Computed values

| compound | case | method | remark | ionization energy [eV] |
|---|---|---|---|---|
| CdGe<sub>5</sub>O<sub>6</sub> | 2D sheet | PBEsol | doubtful | 4.9 |
| MoS<sub>4</sub>Sn | 2D sheet, +3.2% in-plane biaxial strain | PBEsol | - | 6.1 |
| I<sub>2</sub>Pb | 2D sheet, -1% in-plane biaxial strain | WC | - | 6.2 |
| MgSSeSn | 2D sheet, +1.5% in-plane biaxial strain | HSE06 | doubtful | 6.2 |
| InSe | 2D sheet, -0.8% uniaxial strain along the shortest lattice vector | PBE0@PBE | - | 6.8 |
| S<sub>2</sub>Se<sub>2</sub>SnZr | 2D sheet, -1% in-plane biaxial strain | r²SCAN+rVV10 | doubtful | 6.4 |
| I<sub>2</sub>Zn | 2D sheet | PBEsol | - | 6.0 |
| BiGaGeTe<sub>4</sub> | 2D sheet | HSE06 | doubtful: this k-mesh is coarse for a metal | 5.0 |
| CdCl<sub>2</sub> | 2D sheet | HSE06@PBE | - | 9.0 |
| CdO<sub>6</sub>Pb<sub>5</sub> | 2D sheet | vdW-DF-cx | - | 4.6 |
| ZrSe2 | sheet | r2SCAN | - | 6.0 |
| B<sub>3</sub>GaN<sub>2</sub>P<sub>2</sub> | 2D sheet, uniaxial ΔL/L<sub>0</sub> = +1% along the in-plane direction orthogonal to a shortest lattice vector | WC | - | 5.2 |
| Ga<sub>2</sub>Te<sub>3</sub> | 2D sheet, with the lattice vectors of Sb<sub>2</sub>Te<sub>3</sub> | r2SCAN | - | 5.1 |
| AgBiSb<sub>2</sub>Se<sub>6</sub> | 2D sheet | HSE06@PBE | doubtful | 5.8 |
| ordered W<sub>0.5</sub>Mo<sub>0.5</sub>O<sub>3</sub> | 2D sheet, +1.6% in-plane biaxial strain | HSE12s | doubtful | 9.7 |
| CdO<sub>6</sub>Sn<sub>5</sub> | 2D sheet, +1.6% in-plane biaxial strain | LDA | doubtful | 5.1 |
| ordered BiOCl<sub>0.5</sub>Br<sub>0.5</sub> | 2D sheet, +1% in-plane biaxial strain | LDA | doubtful | 7.7 |
| Se<sub>8</sub>Sn<sub>3</sub>Ti | 2D sheet | HSE06 | - | 6.3 |
| Se<sub>3</sub>Zr | 2D sheet, +4.8% in-plane biaxial strain | LDA | - | 5.7 |
| Br<sub>2</sub>Cd | 2D sheet, uniaxial ΔL/L<sub>0</sub> = +2% along the in-plane direction orthogonal to a shortest lattice vector | BLYP | - | 7.2 |
| ordered In<sub>0.75</sub>Ga<sub>0.25</sub>Te | 2D sheet, -0.75% uniaxial strain along the shortest lattice vector | PBEsol | doubtful | 5.5 |
| SnGeS3 | sheet, +1% biaxial strain in its plane | PBEsol | - | 5.6 |
| S<sub>2</sub>W | 2D sheet | WC | - | 5.7 |
| BiSb3SeTe5 | sheet, +4% uniaxial strain in its plane, at right angles to a shortest lattice vector | PBEsol | doubtful | 5.0 |
| Bi<sub>2</sub>Ge<sub>2</sub>Te<sub>5</sub> | 2D sheet | r2SCAN | - | 5.2 |
| ClCrO | 2D sheet, uniaxial ΔL/L<sub>0</sub> = -0.5% along the in-plane direction orthogonal to a shortest lattice vector | PBEsol | - | 5.5 |
| GeSe<sub>6</sub>Sn<sub>2</sub> | 2D sheet, -0.5% in-plane biaxial strain | r2SCAN | - | 6.1 |
| ordered ScSbS<sub>0.5</sub>Te<sub>2.5</sub> | 2D sheet | r2SCAN | doubtful | 5.2 |
| USbAsO6 | sheet | r²SCAN+D3(BJ)+SOC | doubtful | 6.5 |
| Cl<sub>2</sub>NbSe<sub>2</sub> | 2D sheet, uniaxial ΔL/L<sub>0</sub> = -2% along the in-plane direction orthogonal to a shortest lattice vector | HSE06 | - | 5.9 |
| WMoS3Se | sheet, +2% uniaxial strain in its plane, at right angles to a shortest lattice vector, other dimensions held | revTPSS | doubtful | 5.9 |
| HfO2 | sheet | HSE06@PBE | - | 9.1 |